Simulation summary

DFT (PBEsol) run on Rb2As2SSe3 [P1, triclinic], neutral antisite Se on the S sublattice (SeS), 32-atom cell, μ_i = μ_i(pure element) finished: formation energy = 0.19 eV
r2SCAN meta-GGA run on PtCuZn3Sn2 [P63/mmc, hexagonal], Mg-for-Sn substitution (MgSn), 1 of 12 replaced finished: lattice constant a = 4.281 Å, lattice constant c = 15.40 Å, mean distance from the doped site to its 7 nearest neighbours = 2.783 Å, change in volume per atom = -0.725 %
r²SCAN+D3(BJ) run on HfZrTiS3Se3 [Cm, monoclinic] finished: formation energy = -1.62 eV per atom
r2SCAN meta-GGA run on CoPtNi2 [P4/mmm, tetragonal] finished: lattice constant a = 3.623 Å, lattice constant c = 3.659 Å
r2SCAN meta-GGA run on SrAsH [R3m, rhombohedral], neutral As vacancy (VAs), 36-atom supercell finished: mean outward shift of the defect site's first shell of neighbours = -1.435 Å, largest shift of a host atom = 1.435 Å
r²SCAN+rVV10 run on Cu6MnO8 [I4/mmm], Al substituting for Cu, 1 in 12 (remark: doubtful: the cells may be in different spin or electronic states, so their differences needn't come from the stated change) finished: spin polarisation near the Fermi level = 21.72 %, net spin moment of the cell = 13.9 μB
MACE-MPA-0 (machine-learned potential) run on rocksaline MgMoN2, Au-for-Mg substitution (AuMg), 1 of 8 replaced finished: substitution energy = 5.43 eV
LAK run on Ta2NbSbO10 [Pm, monoclinic] (remark: doubtful) finished: mean electron effective mass = 1.26 electron masses
r2SCAN meta-GGA run on Fe3Co2Pt4Ni [Pmm2, orthorhombic], Pd-for-Pt substitution (PdPt) (next to 8 Fe, 1 Ni and 3 Pt), 1 of 16 replaced finished: density of states within about 0.4 eV of the Fermi level = 0.683 states/eV per atom, spin polarisation near the Fermi level = -56.07 %, net spin moment of the cell = 61.35 μB, largest spin moment on one atom = 3.193 μB
HSE06+D3 run on Ga2SnI6 [R3], sheet, 4 layers finished: cleavage energy = 0.11 J/m²
PET-OMAD-S (machine-learned potential) run on PtZn [Pmmn, orthorhombic] finished: bulk modulus = 176 GPa
HISS+SOC run on WRuCu2Al6(010) surface [Amm2, orthorhombic], d_slab = 4.3 Å finished: work function = 4.24 eV